[DFT-r2SCAN] Ru3Rh (space group Pmmn), 99Ru Mössbauer spectrum: site-averaged isomer shift δ_IS (rel. to Ru metal) = -0.01 mm/s
[DFT-r2SCAN] orthorhombic Ta₅Ru₆Ga (space group Immm, #71), 99Ru Mössbauer effect: site-averaged isomer shift δ_IS (rel. to Ru metal) = -0.13 mm/s
[DFT-r2SCAN] orthorhombic Hf₄MnRu₃ (space group Pmmm, #47), 99Ru Mössbauer effect: site-averaged isomer shift δ_IS (rel. to Ru metal) = -0.05 mm/s
[DFT-r2SCAN] tetragonal Ca₂CoRu₃B₄ (space group P4̄m2, #115), 99Ru Mössbauer effect: site-averaged isomer shift δ_IS (rel. to Ru metal) = -0.02 mm/s
[DFT-r2SCAN] tetragonal Hf₅TiRu₄ (space group P4/mmm, #123), 99Ru Mössbauer effect: site-averaged isomer shift δ_IS (rel. to Ru metal) = -0.09 mm/s
[DFT-r2SCAN] hexagonal Ru₆CuP₄ (space group P6̄m2, #187), 99Ru Mössbauer effect: site-averaged isomer shift δ_IS (rel. to Ru metal) = -0.44 mm/s
[DFT-r2SCAN] monoclinic LaYRu₂Sn₂ (space group Cm, #8), 99Ru Mössbauer effect: site-averaged isomer shift δ_IS (rel. to Ru metal) = -0.37 mm/s
[DFT-r2SCAN] monoclinic Ba₄YRu₃O₁₂ (space group Cm, #8), 99Ru Mössbauer effect: site-averaged isomer shift δ_IS (rel. to Ru metal) = -0.11 mm/s
[DFT-r2SCAN] tetragonal TaNb₂Ru₅B₂ (space group P4/mbm, #127), 99Ru Mössbauer effect: site-averaged isomer shift δ_IS (rel. to Ru metal) = -0.11 mm/s
[DFT-r2SCAN] Sc4WRu5 (space group P4/mmm), 99Ru Mössbauer spectrum: site-averaged isomer shift δ_IS (rel. to Ru metal) = -0.09 mm/s
[DFT-r2SCAN] monoclinic MoRu₅ (space group Cm, #8), 99Ru Mössbauer effect: site-averaged isomer shift δ_IS (rel. to Ru metal) = 0.04 mm/s
[DFT-r2SCAN] tetragonal Ti₂Ru₅AlB₂ (space group P4/mbm, #127), 99Ru Mössbauer effect: site-averaged isomer shift δ_IS (rel. to Ru metal) = -0.17 mm/s
[DFT-r2SCAN] tetragonal Zr₄TiRu₅ (space group P4/mmm, #123), 99Ru Mössbauer effect: site-averaged isomer shift δ_IS (rel. to Ru metal) = -0.04 mm/s
[DFT-r2SCAN] MoRu6Al5 (space group Cmmm), 99Ru Mössbauer spectrum: site-averaged isomer shift δ_IS (rel. to Ru metal) = -0.34 mm/s